First-principles data

CsInMoWO8 (space group No. 156) by DFT (PBE) (remark: doubtful) -> electron band mass 3.40 m_0
ordered Hg0.5Zn0.5S (space group No. 186) by DFT (r2SCAN) -> electron band mass 0.11 m_0
CdGaS2Cl (space group P2/m) by DFT (PBE) -> electron band mass 0.22 m_0
tetragonal rutile SnO2, +3% uniaxial strain along [001] by DFT (PBE) -> electron band mass 0.14 m_0 [experiment: unstrained SnO2 (P42/mnm): electron mass = 0.3 m_e (density-of-states)]
chalcopyrite AgInS2 (space group I-42d), -1% biaxial strain in the (110) plane by DFT (PBEsol) (remark: doubtful: the gap is so narrow that the bands may be inverted) -> electron band mass 0.06 m_0
ordered MoSe0.5S1.5, freestanding sheet, +1.6% biaxial strain in its plane by PW91 -> electron band mass 0.45 m_0
WMo3S5Se3 (space group No. 8), +1.6% biaxial strain in the (100) plane by PBE+D3(BJ) (remark: doubtful) -> electron band mass 0.62 m_0
LiBS2 (space group No. 160) by mBJ (remark: doubtful) -> electron band mass 0.51 m_0
Sc3In2GaN6 (space group No. 12) by DFT (PBE) -> electron band mass 0.24 m_0
Ga3Al2BN6 (space group Cm), at 2 GPa by DFT (LDA) -> electron band mass 0.30 m_0
tetragonal K2SnCl6 (space group P4/mnc), +3% uniaxial strain along [001] by DFT (PBE) -> electron band mass 0.74 m_0
ordered GaP0.6As0.4 (space group No. 160) by DFT (LDA) -> electron band mass 0.05 m_0
ordered InSe0.75S0.25 (space group No. 156) by PBE+D3 -> electron band mass 0.08 m_0
ordered Ge0.5Si0.5O2 (space group No. 44), at 5 GPa by GLLB-SC -> electron band mass 0.69 m_0
Cu4In3AlO8 (space group No. 10), at 6 GPa by DFT (PBEsol) -> electron band mass 0.51 m_0
Sc2Al3GaN6 (space group No. 99) by DFT (PBE) -> electron band mass 0.24 m_0